ScPd6Zn5 in Cmmm, orthorhombic
functional: r2SCAN meta-GGA
unscreened Drude ħω_p: 5.18 eV
lowest principal unscreened plasma frequency: 4.03 eV
lowest bulk plasmon energy: 11.48 eV
Q_LSP (−ε′/ε″) at 633 nm: 0.24
αs (opaque sample): 38 %
T_lum (film thickness 10 nm): 29 %